tricarbonyl(1,3-cyclohexadiene)ruthenium adsorbed on bare Ru(0001), coverage 0.99 per nm², intact | rev-vdW-DF2 (remark: at best metastable, as a reacted form is lower in r2SCAN+rVV10) | shortest bond length between adsorbate Ru and surface Ru 2.77 angstrom